DFT results

Q: What does rev-vdW-DF2 give for the reaction Al(CH3)2* → Al(CH3)* + CH3* on Al-terminated Ni2Al3(10-11)?
A: The Al-C bond length in the transition state (breaking bond) is 2.41 Å, the imaginary frequency of the transition state (magnitude, rigid slab) is 22 cm-1, the net Bader charge on the adsorbate in the activated complex is -0.49 e and the ZPE correction to E<sub>a</sub>,fwd is -0.01 eV.

Task: estimate the rev-vdW-DF2 result for the reaction AlH(CH3)2* → AlH(CH3)* + CH3* on Al/Sc-terminated Al3Sc(111) precovered with 2.5 Me-amd per nm² (2.03 nm² cell, Me-amd: N,N'-dimethylacetamidinate) (remark: the barrier may be too high, as the path starts above the reactants' lowest state; the surface itself rearranges; the layer rearranges into a higher form than its reference, and a lower one may exist).
Answer: Al-C bond length in the transition state (breaking bond) 2.52 Å, imaginary frequency of the transition state (magnitude, rigid slab) 138 cm-1, net Bader charge on the adsorbate in the activated complex -1.06 e and ZPE correction to E<sub>a</sub>,fwd 0.02 eV